Calculated properties

Compound & Symmetry & System & Functional & Remark & Calculated minimum direct energy gap [eV] & measured \\
\hline
BaMg2P2O8 & P-3 & - & r2SCAN & - & 5.503 & - \\
LiCNS & Pnma & (010) surface, 7.3 Å film & PBEsol & doubtful: the cells may differ in a second way, such as a distortion that only some of them made, so their differences needn't come from the stated change & 4.173 & - \\
InLiSe$_2$(11-20) surface & #166 & 11.7 Å thin film & HSE06 & - & 2.168 & bulk InLiSe2 (Pna21): band gap = 2.83 eV (298 K) \\
HgNa$_2$K$_2$As$_2$(11-20) surface & #166 & 13.3 Å thin film & HSE06 & - & 1.024 & - \\